Ba5Cd2Sb5F (Cmcm, orthorhombic) by r²SCAN+rVV10 → N(E_F) including spin-orbit coupling 0.05 per eV per atom
Ti3Mo2Au (P4/mmm, tetragonal) by r²SCAN → N(E_F) including spin-orbit coupling 0.91 per eV per atom